LAK on r2SCAN geometries gives an In atom (bonded to 5 O at 2.09 to 2.21 Å) in amorphous In-Zn oxide (In:Zn = 1:1) (defect-free, quenched sample 7) (remark: such values missed their lab check, which had only other elements; a learned potential made the glass) a quadrupole coupling C_Q of ¹¹⁵In of -191 MHz. optB88-vdW//rev-vdW-DF2 predicts that splitting of Hf(NH3)Br* into HfBr* + NH3* on the mixed hafnium/nitrogen-terminated HfN(100) surface (remark: this method puts whole depositions too far uphill) has a reaction energy (each species adsorbed separately) of 0.06 eV.